Calculated properties

formula & space group & case & method & remark & result \\
\hline
Ge:Sb (Fd-3m, [Sb] = 8.1×10²⁰ cm⁻³, 1.85% of Ge sites) & - & neutral dopants arranged periodically, fixed undoped r2SCAN cell, without spin-orbit interaction, E$_{c}$ evaluated at L & r²SCAN & the same calculation in HSE06 missed its lab check; the sampled k-points may miss some valleys & Fermi level relative to the valence band maximum 0.871 eV; shift of the absorption edge to higher energy 0.512 eV; electron effective mass from the plasma frequency 0.176 m_0; ω$_{p}$ (unscreened) 2.52 eV \\
gas-phase dissociation GaCl3(thf)⁻ (in loosely held pieces) → GaCl2(thf)⁻ (as loosely held pieces) + Cl & - & thf: tetrahydrofuran & ωB97M-V//ωB97X-D3(BJ) & not checked against measurements & dissociation energy at 0 K 2.90 eV \\
the reaction Mo(C2H5)F* → MoF* + C2H5* on Mo(110) & - & - & rev-vdW-DF2 & this method missed its lab check & activation energy from the adsorbed reactant 0.58 eV \\
titanium aluminide & P4/mmm, No. 123 & C interstitial migration, highest saddle point for diffusion in the (001) plane, C coordinated by 2 Al and 2 Ti & r²SCAN & run without spin, though r2SCAN would give the crystal moments; rough, from a coarse k-mesh & V$_{rel}$ 7.5 Å3 \\
acetic acid adsorbed on GaN(0001), with NH2 on three in four of the top Ga atoms and NH3 on the rest & - & coverage 0.95 per nm², reacted: split into C2H3O2 (unbound) and H (on N), 1 O-H bond opened & ωB97M-V//r²SCAN+rVV10 & not checked against measurements; the slab has an unscreened polarization field; other products may be lower & E$_{ads}$ for reactive adsorption from the gas phase (negative if exothermic) -0.71 eV \\
the reaction Si2H6* → 2 SiH3* on Si-terminated hexagonal MoSi2(10-11) & - & - & harmonic transition-state theory on optB88-vdW//rev-vdW-DF2 & the same calculation in rev-vdW-DF2 missed its lab check on barriers; the saddle is mainly another motion than the bond's breaking & log10 of the forward rate constant in s⁻¹ at 200 °C 2.1; log10 of the forward rate constant in s⁻¹ at 300 °C 3.8; log10 of the forward rate constant in s⁻¹ at 400 °C 4.9; log10 k$_{b}$ (s⁻¹ per site, unit coverages) at 300 °C -3.9; base-10 logarithm of the reactive sticking coefficient at 300 °C -7.3 \\
the reaction Ta((CH3)3CN)(N(CH3)2)(NH3)* → Ta((CH3)3CN)(HN(CH3)2)(NH2)* on N-terminated ε-TaN(10-11) & - & - & rev-vdW-DF2 & this method missed its lab check & activation energy from the adsorbed reactant 1.48 eV \\
gas-phase DI channel e⁻ + SnCl$_{3}$Br → 2e⁻ + SnCl$_{2}$Br⁺ + Cl & - & - & CCSD(T)//ωB97X-D3(BJ) & not checked against measurements & 0 K thermochemical threshold energy 12.05 eV \\
clean InAs (110) facet & - & reaction Te (adatom) + As (top layer) → Te (top layer) + As (adatom) (an adatom's exchange into the top layer), surface cell area 1.57 nm² & HSE06-D3(BJ)//r²SCAN+rVV10 & not checked against measurements & Δ$_{r}$E 0.42 eV; reaction energy to the product, at the best site found 0.28 eV \\
monoclinic hafnium oxide & P2$_{1}$/c, No. 14 & Ni on the Hf site (Ni$_{\mathrm{Hf}}$), total spin moment of 2 μB in the 0 charge state and 1 μB in the -1 charge state & HISS & the spin is unsure; a lower electronic state was found; the host also self-traps holes; from an extrapolated curve; such barriers missed their lab check, and real ones can be far lower & classical hole capture barrier at charge -1 from the configuration coordinate diagram 0.00 eV \\
ruthenium & P6$_{3}$/mmc, No. 194 & [2$\bar{1}$$\bar{1}$0] compression with full transverse and shear relaxation & RPBE & - & compressive Cauchy stress at a compressive strain of 0.8% 3.81 GPa; compressive Cauchy stress at a compressive strain of 2% 10.1 GPa; compressive Cauchy stress at a compressive strain of 4% 22.2 GPa; compressive Cauchy stress at a compressive strain of 6% 36.3 GPa; compressive Cauchy stress at a compressive strain of 8% 52.3 GPa; compressive Cauchy stress at a compressive strain of 10% 70.1 GPa \\
intermetallic Al$_{3}$Ir & P6$_{3}$/mmc, No. 194 & off-center Cl on the Al site, Al 2b site & r²SCAN + defect scattering theory & not checked against measurements; the lattice has imaginary phonons in one or more functionals & Tr(Δρ$_{0}$)/(3c) (c → 0) 106 μΩ cm per at.%; specific residual resistivity along the a axis (dilute limit) 116 μΩ cm per at.%; specific residual resistivity along the c axis (dilute limit) 86.8 μΩ cm per at.% \\